Compound & Space group & System & measured & Theory & Magnetic moment [μB per atom] \\
\hline
L12 CrPt$_3$ & - & +2.25% biaxial strain in the (110) plane & unstrained CrPt3 (Cu3Au type, Pm-3m): saturation moment per atom = 0.545 μB (0 K, ordered state) & HSE06 & 0.7 \\
CsCl-type cobalt monosilicide & #221 & - & - & r2SCAN+SOC & 0.5 \\